## MoCoSi [F-43m]
PBE results
mean atomic volume: 14.2 Å^3/atom

## ThCr2Si2-type Ni2LaAs2
r2SCAN results
mean atomic volume: 17.3 Å^3/atom

## Ge2BiSbTe5 [#8]
MACE-MPA-0 (machine-learned potential) results
mean atomic volume: 33.2 Å^3/atom

## NbP [I41md]
LAK results
mean atomic volume: 16.3 Å^3/atom